DFT results

r²SCAN run on trigonal UFe2O6 (space group P-31m) finished: largest atomic moment = 3.85 μB, magnetisation = 0.00 T, lead of parallel spins over the best other order = -23 meV per magnetic atom
r2SCAN+U run on orthorhombic CrF3 (chromium(III) fluoride) (space group Imma) finished: largest atomic moment = 2.39 μB, magnetisation = 0.00 T, lead of parallel spins over the best other order = -22 meV per magnetic atom; vs experimental value: CrF3 (rhombohedral VF3 type, R-3c): ordered moment = 3 μB (for Cr, neutron diffraction)